Simulation summary

Sc₄GeSe₃ in I4/mmm by r²SCAN+rVV10 (remark: 90% if the elements aren't told apart) -> percentage of total facet area from the dominant form in the equilibrium morphology 59 %
NaTb2Mg2Zr4B10 in P-3m1 by r²SCAN+rVV10 -> percentage of total facet area from the dominant form in the equilibrium morphology 64 %, elongation ratio of the Wulff shape 1
Ca₃DyS₄ in Pmmm by r2SCAN meta-GGA (remark: 100% if the elements aren't told apart) -> percentage of total facet area from the dominant form in the equilibrium morphology 67 %
ZrNb₂C₃ in Immm by r2SCAN meta-GGA (remark: 100% if the elements aren't told apart) -> percentage of total facet area from the dominant form in the equilibrium morphology 67 %
Sc6Ta3C6S2Br in P-3m1 by r2SCAN meta-GGA -> percentage of total facet area from the dominant form in the equilibrium morphology 74 %, E_f of a 5 nm nanoparticle -1.105 eV/atom, sphericity Ψ of the equilibrium particle shape 0.57
Y5Bi4Se in I4/m by r²SCAN+rVV10 (remark: 100% if the elements aren't told apart) -> percentage of total facet area from the dominant form in the equilibrium morphology 66 %
SrLa₂GaHf₅Se₃S₁₀ in C2/m by r2SCAN meta-GGA -> percentage of total facet area from the dominant form in the equilibrium morphology 80 %, elongation ratio of the Wulff shape 1.24, E_f of a 5 nm nanoparticle -1.809 eV/atom
Cs₈Co₃MnW₂Re₂N₁₄ in P1 by r2SCAN meta-GGA -> percentage of total facet area from the dominant form in the equilibrium morphology 56 %
Cs₂Ba₁₄Ti₂O₁₇ in P4/nmm by r²SCAN+rVV10 -> percentage of total facet area from the dominant form in the equilibrium morphology 71 %, flatness of the Wulff polyhedron 4.73, elongation ratio of the Wulff shape 1, sphericity Ψ of the equilibrium particle shape 0.61
MgZr3N4 in I4/mmm by r2SCAN meta-GGA (remark: 94% if the elements aren't told apart) -> percentage of total facet area from the dominant form in the equilibrium morphology 60 %
CuNbO3 in C2/m by r2SCAN meta-GGA -> percentage of total facet area from the dominant form in the equilibrium morphology 43 %, flatness of the Wulff polyhedron 1.05, elongation ratio of the Wulff shape 1.21, sphericity Ψ of the equilibrium particle shape 0.88, E_f of a 5 nm nanoparticle -2.070 eV/atom
Rb₂In₃Re₅O₂₀ in C2 by r2SCAN meta-GGA -> percentage of total facet area from the dominant form in the equilibrium morphology 34 %, flatness of the Wulff polyhedron 1.03
RbHf₉N₁₀ in P3̄m1 by r2SCAN meta-GGA -> percentage of total facet area from the dominant form in the equilibrium morphology 76 %, elongation ratio of the Wulff shape 1, sphericity Ψ of the equilibrium particle shape 0.56, E_f of a 5 nm nanoparticle -1.668 eV/atom
Hf₂Zr₅InC₆Bi in P3m1 by r2SCAN meta-GGA -> percentage of total facet area from the dominant form in the equilibrium morphology 94 %, flatness of the Wulff polyhedron 29.70, elongation ratio of the Wulff shape 1, sphericity Ψ of the equilibrium particle shape 0.23
Zn3TeSe2 in Cc by r²SCAN+rVV10 -> percentage of total facet area from the dominant form in the equilibrium morphology 32 %, sphericity Ψ of the equilibrium particle shape 0.90
Zn₂Al in P3̄m1, face: (0 0 1) by r²SCAN+rVV10 (remark: 58% if the elements aren't told apart) -> percentage of total facet area from the dominant form in the equilibrium morphology 38 %
RbSc₄Zr₃N₈ in R3̄m by r2SCAN meta-GGA -> percentage of total facet area from the dominant form in the equilibrium morphology 64 %, elongation ratio of the Wulff shape 1, sphericity Ψ of the equilibrium particle shape 0.66, E_f of a 5 nm nanoparticle -1.774 eV/atom
Sc2TaC2Br in P-6m2 by r2SCAN meta-GGA -> percentage of total facet area from the dominant form in the equilibrium morphology 71 %, elongation ratio of the Wulff shape 1, sphericity Ψ of the equilibrium particle shape 0.63, E_f of a 5 nm nanoparticle -0.930 eV/atom
Mg₂CdTe₃ in Cc by r²SCAN+rVV10 -> percentage of total facet area from the dominant form in the equilibrium morphology 33 %, sphericity Ψ of the equilibrium particle shape 0.90
CsNi₃Ge₂Si₂ in R3̄m by r²SCAN+rVV10 -> percentage of total facet area from the dominant form in the equilibrium morphology 83 %, elongation ratio of the Wulff shape 1
Sc₃Sb₂Se in Immm by r²SCAN+rVV10 (remark: 100% if the elements aren't told apart) -> percentage of total facet area from the dominant form in the equilibrium morphology 67 %
CsY₃Hf₂Zr₂N₈ in R3̄m, face: (1 0 13) by r²SCAN+rVV10 -> percentage of total facet area from the dominant form in the equilibrium morphology 68 %, elongation ratio of the Wulff shape 1, sphericity Ψ of the equilibrium particle shape 0.61, E_f of a 5 nm nanoparticle -1.745 eV/atom, relative surface area of the {1 0 13} family on the equilibrium crystal shape (ECS) 32 %
KLi3Mg4V4Si16O48 in P-1 by r2SCAN meta-GGA -> percentage of total facet area from the dominant form in the equilibrium morphology 89 %
RbSc4B6O2 in R-3m by r²SCAN+rVV10 -> percentage of total facet area from the dominant form in the equilibrium morphology 75 %, elongation ratio of the Wulff shape 1, sphericity Ψ of the equilibrium particle shape 0.57, E_f of a 5 nm nanoparticle -1.396 eV/atom
V2O5 in P42/mbc by r2SCAN meta-GGA (remark: with most of the surface rearranged) -> percentage of total facet area from the dominant form in the equilibrium morphology 72 %, flatness of the Wulff polyhedron 1
KSc₉Zr₄O₂ in P6̄m2 by r2SCAN meta-GGA -> percentage of total facet area from the dominant form in the equilibrium morphology 70 %, elongation ratio of the Wulff shape 1, E_f of a 5 nm nanoparticle -0.576 eV/atom
SrSeO4 in Ia-3d by DFT (PBEsol) -> percentage of total facet area from the dominant form in the equilibrium morphology 74 %, flatness of the Wulff polyhedron 1, elongation ratio of the Wulff shape 1, sphericity Ψ of the equilibrium particle shape 0.94
Cu19Sn20I in R-3m by r²SCAN+rVV10 -> percentage of total facet area from the dominant form in the equilibrium morphology 60 %, elongation ratio of the Wulff shape 1, E_f of a 5 nm nanoparticle 0.111 eV/atom
Al₂O₃ in Pm by r2SCAN meta-GGA -> percentage of total facet area from the dominant form in the equilibrium morphology 54 %
Ag₈Te in P4/nmm by r²SCAN+rVV10 (remark: with most of the surface rearranged) -> percentage of total facet area from the dominant form in the equilibrium morphology 71 %, elongation ratio of the Wulff shape 1
Ba2B2O5 in P-1 by r2SCAN meta-GGA -> percentage of total facet area from the dominant form in the equilibrium morphology 33 %, flatness of the Wulff polyhedron 1.5, elongation ratio of the Wulff shape 1.06
Bi₁₅Te₂₂ in Cm by r²SCAN+rVV10 (remark: with most of the surface rearranged) -> percentage of total facet area from the dominant form in the equilibrium morphology 71 %, elongation ratio of the Wulff shape 1.1